CdMnCr4Se8 (F-43m) was studied in HSE06 hybrid DFT, where its volume per atom equals 22.2 A^3/atom.